First-principles data

Crystal	Space group	Case	Theory	Remark	Result
lone molybdenum atom on a free-standing one-layer 1T-HfS2 membrane with two S vacancies, one in each face and as near each other as possible	-	-	r2SCAN+rVV10	not checked against measurements; assumes that the spin changes freely	through-sheet diffusion barrier from where the atom lands 1.57 eV
hcp Co	P6_3/mmc, #194	diffusion of the Mn_Co-Va_Co complex, path: the lowest for long-range travel	PBEsol	a rival form or path lies close; a doubtful electronic state; the same calculation in RPBE missed its lab check	lowest principal value of the migration dipole tensor, P_saddle − ⟨P_ground⟩ with the ground state averaged over its orientations (positive when it dilates the lattice) -0.1 eV; second-largest eigenvalue of the migration dipole tensor P_sad − ⟨Pgs⟩, ground state averaged over its orientations, positive sign for dilation 8.4 eV; largest principal value of the saddle-point elastic dipole tensor relative to the orientationally averaged ground-state dipole tensor (positive for lattice expansion) 8.6 eV